Simulation summary

a-InGaZnO4 (cooling rate 270 K/ps), O atom (of a hydroxyl; neighbours Zn at 2.08 Å (which has 5 O), Zn at 2.11 Å (4 O), In at 2.19 Å (5 O); H at 0.975 Å; 0.98 Å from the defect) at interstitial H (charge +1; as a hydroxyl; nearest metals Zn at 2.5 Å, Zn at 2.5 Å, In at 2.7 Å, Ga at 3.0 Å and Ga at 3.0 Å) / r2SCAN with a full core hole (remark: such values missed their lab check; a learned potential made the glass) / O K-edge absorption onset shift relative to the same atom without the defect 2.45 eV / O K-edge XAS centroid shift vs. the same atom in the defect-free structure 0.61 eV